Calculated properties

| Crystal | Theory | Ea from the adsorbed reactant [eV] |
|---|---|---|
| reaction MoO(Cp)* → Mo(Cp)* + O* on Mo(321) | RPBE//rev-vdW-DF2 | 0.57 |
| the reaction SiH2Cl* → SiHCl* + H* on Ru(0001) | RPBE//rev-vdW-DF2 | 0.39 |